{"compound": "hexagonal AlPaPt₂", "space_group": "No. 194", "method": "r²SCAN", "small-sphere absorption in water over the 400–700 nm range [μm²/μm³]": 15, "small-sphere absorption in water over the 700–1350 nm range [μm²/μm³]": 6.1}
{"compound": "cubic FeZn₄Zr", "space_group": "No. 216", "method": "r²SCAN", "small-sphere absorption in water over the 400–700 nm range [μm²/μm³]": 14, "small-sphere absorption in water over the 700–1350 nm range [μm²/μm³]": 4.0}
{"compound": "tetragonal Ca₂Mg", "space_group": "No. 139", "method": "r²SCAN", "small-sphere absorption in water over the 400–700 nm range [μm²/μm³]": 54, "small-sphere absorption in water over the 700–1350 nm range [μm²/μm³]": 4.8}
{"compound": "Hf2Al", "space_group": "I4/mcm", "method": "r²SCAN", "small-sphere absorption in water over the 400–700 nm range [μm²/μm³]": 16, "small-sphere absorption in water over the 700–1350 nm range [μm²/μm³]": 6.9}